| Compound | Case | Method | Remark | Zn 2p3/2 BE (vs. E_vac of the adsorbate-free surface, one-point calibration to experiment) [eV] |
|---|---|---|---|---|
| hydroxylated wurtzite ZnO(10-10), with 3.0 terminal OH, 3.0 bridging OH and 3.0 H2O per nm² | surface Zn atom (bonded to 3 O, and to S of the adsorbate; 1.4 Å below the adsorbate-free surface's top heavy atom) beside reacted EtSH (split into C2H5S (on Zn) and H2O (with OH from the slab, with no bond to the surface)), coverage 0.75 per nm² | PBEsol ΔSCF on r²SCAN+rVV10 geometries | its lab check passed, but had no case like this; its calibration, in a metal, may not carry over; other products may be lower | 1025.64 |